First-principles data

Sr3PdAl3Si2 [P-62m] by r2SCAN -> reflectance (450 nm) 46 %, reflectance (550 nm) 55 %, reflectance (633 nm) 55 %, reflectance (650 nm) 54 %
Pt4HfCa2Ge3 [P-4m2, tetragonal] by r2SCAN -> reflectance (450 nm) 46 %, reflectance (550 nm) 45 %, reflectance (633 nm) 41 %, reflectance (650 nm) 41 %
BiSnMg4 [C2/c, monoclinic] by r2SCAN -> reflectance (450 nm) 61 %, reflectance (550 nm) 60 %, reflectance (633 nm) 52 %, reflectance (650 nm) 51 %
NbZrGe2Sb2 [P4mm, tetragonal] by r2SCAN -> reflectance (450 nm) 55 %, reflectance (550 nm) 52 %, reflectance (633 nm) 50 %, reflectance (650 nm) 50 %
CaRhSb2 [R3m] by r²SCAN+rVV10 -> reflectance (450 nm) 50 %, reflectance (550 nm) 42 %, reflectance (633 nm) 46 %, reflectance (650 nm) 47 %
Pd8In2Sn [Immm] by r2SCAN -> reflectance (450 nm) 57 %, reflectance (550 nm) 61 %, reflectance (633 nm) 61 %, reflectance (650 nm) 61 %
PbCd2Th [P4/mmm, tetragonal] by r2SCAN -> reflectance (450 nm) 53 %, reflectance (550 nm) 58 %, reflectance (633 nm) 66 %, reflectance (650 nm) 68 %
PdRh5 [P4/mmm, tetragonal] by r2SCAN -> reflectance (450 nm) 77 %, reflectance (550 nm) 81 %, reflectance (633 nm) 83 %, reflectance (650 nm) 83 %
Zn4CaBa3 [P4/mmm, tetragonal] by r2SCAN -> reflectance (450 nm) 62 %, reflectance (550 nm) 59 %, reflectance (633 nm) 55 %, reflectance (650 nm) 55 %
AuRu3Y4 [P4/mmm, tetragonal] by r2SCAN -> reflectance (450 nm) 42 %, reflectance (550 nm) 48 %, reflectance (633 nm) 48 %, reflectance (650 nm) 49 %
Ga4AgPdSc2 [Amm2, orthorhombic] by r2SCAN -> reflectance (450 nm) 51 %, reflectance (550 nm) 54 %, reflectance (633 nm) 56 %, reflectance (650 nm) 56 %
Nb2W3Mo2 [R-3m] by r2SCAN -> reflectance (450 nm) 55 %, reflectance (550 nm) 57 %, reflectance (633 nm) 60 %, reflectance (650 nm) 61 %
ZnRhZr4 [I422, tetragonal] by r2SCAN -> reflectance (450 nm) 54 %, reflectance (550 nm) 57 %, reflectance (633 nm) 60 %, reflectance (650 nm) 62 %
Sn3P2Se6 [P-3, trigonal] by r²SCAN+rVV10 -> reflectance (450 nm) 40 %, reflectance (550 nm) 40 %, reflectance (633 nm) 38 %, reflectance (650 nm) 38 %
ReAcH9 [P63/mmc, hexagonal] by r2SCAN -> reflectance (450 nm) 14 %, reflectance (550 nm) 25 %, reflectance (633 nm) 19 %, reflectance (650 nm) 19 %
In4IrSr [Pmma, orthorhombic] by r2SCAN -> reflectance (450 nm) 59 %, reflectance (550 nm) 62 %, reflectance (633 nm) 61 %, reflectance (650 nm) 60 %